Simulation summary

[HSE03] Al₃As₃In₂P₂ [R3m]: calculated band gap = 1.51 eV
[DFT (PBEsol)] As₄Ge₃ [I4̄3d], -0.8% biaxial strain in the (001) plane: E_strain = -0.191 meV per atom, average of the two in-plane principal stresses (tension taken as positive) = 0.202 GPa
[DFT (PBEsol)] NaLiCrO₄ (sodium lithium chromium oxide) [Cmcm], +2.25% shear strain between [001] and [100]: directional harmonic mean hole mass ⟨1/mh*⟩⁻¹ = 2.893 m_0, E_strain = 0.553 meV per atom, stress in shear = 0.621 GPa
[DFT (LDA)] Mn₃GaN (manganese gallium nitride) [Pm3̄m]: formation energy from the elements = -0.51 eV atom⁻¹
[DFT (PBE)] PrNi₆Ge₆ (praseodymium nickel germanide) [P6/mmm]: formation energy from the elements = -0.34 eV atom⁻¹
[DFT (r2SCAN)] intermetallic AgZr₂ [I4/mmm]: minimum optical phonon frequency ω_min at the Γ point (imaginary modes negative) = 115.9 cm-1
[optB88-vdW] Li₅TaO₅ (lithium tantalum oxide) [C2/m], -1.6% uniaxial strain along [100] (remark: doubtful): directional harmonic mean hole mass ⟨1/mh*⟩⁻¹ = 1.886 m_0
[DFT (PBEsol)] BGaNSb [Pmn2₁]: minimum optical phonon frequency ω_min at the Γ point (imaginary modes negative) = 86.59 cm-1